With rev-vdW-DF2, we obtain for interstitial F beneath the N-terminated (10-11) surface of ε-TaN (1.2 F atoms/nm², lowest-energy site within 2.15 Å below the surface) (remark: metastable, as a structure with a displaced host atom lies lower) a frozen-host frequency of the lowest-lying of the three vibrational modes of the fluorine atom of 483 cm⁻¹, a F vib. freq. (fixed host, 2nd highest of 3 modes) of 520 cm⁻¹ and a frequency ν of the stiffest of the three localized F modes with the host held fixed of 524 cm⁻¹.

Calculations on the transition state for diffusion of F into the Si/Ti-terminated Ti5Si3(0001) surface (the most weakly bound atom of an adsorbed layer of 4.2 F atoms/nm² (2 per cell), with the others left on the surface, between its most stable site on the surface and that up to 2.15 Å deep) with rev-vdW-DF2 (remark: the saddle leads to a state with another adatom moved) yield a F local-mode frequency, lower of two normal to the migration path, host frozen of 366 cm⁻¹ and a higher of the two F vibrational frequencies perpendicular to the path (host atoms fixed) of 405 cm⁻¹.

Calculations on F at a subsurface interstitial site of Si-terminated ZrSi2(021) (axes c < a < b, 1.6 F atoms/nm², most stable site 2.58–5.16 Å below the surface) with rev-vdW-DF2 yield a frozen-host frequency of the lowest-lying of the three vibrational modes of the fluorine atom of 195 cm⁻¹, a F vib. freq. (fixed host, 2nd highest of 3 modes) of 280 cm⁻¹ and a frequency ν of the stiffest of the three localized F modes with the host held fixed of 489 cm⁻¹.

Calculations on atomic F on the Mo/Si-terminated tetragonal MoSi2(110) surface (F coverage 9.3 atoms/nm² (5 per cell), most weakly bound adatom at its most stable site, the rest staying adsorbed) with rev-vdW-DF2 (remark: metastable, as a structure with a displaced host atom lies lower) yield a frozen-host frequency of the lowest-lying of the three vibrational modes of the fluorine atom of 124 cm⁻¹, a F vib. freq. (fixed host, 2nd highest of 3 modes) of 217 cm⁻¹ and a frequency ν of the stiffest of the three localized F modes with the host held fixed of 512 cm⁻¹.

With rev-vdW-DF2, we obtain for interstitial fluorine just below the Al/Co-terminated (110) surface of CoAl (F coverage 4.4 atoms/nm² (3 per cell), most weakly bound atom at its most stable site 2.15–4.3 Å below the surface, the rest staying adsorbed) (remark: metastable, as a structure with a displaced host atom lies over 1 eV lower) a frozen-host frequency of the lowest-lying of the three vibrational modes of the fluorine atom of 206 cm⁻¹, a F vib. freq. (fixed host, 2nd highest of 3 modes) of 239 cm⁻¹ and a frequency ν of the stiffest of the three localized F modes with the host held fixed of 550 cm⁻¹.

Calculations on the transition state for diffusion of F into the Si-terminated PtSi(011) surface (axes b < a < c, the most weakly bound atom of an adsorbed layer of 5.1 F atoms/nm² (4 per cell), with the others left on the surface, between its most stable site up to 2.37 Å deep and that 2.37 to 4.73 Å deep) with rev-vdW-DF2 yield a F local-mode frequency, lower of two normal to the migration path, host frozen of 241 cm⁻¹ and a higher of the two F vibrational frequencies perpendicular to the path (host atoms fixed) of 548 cm⁻¹.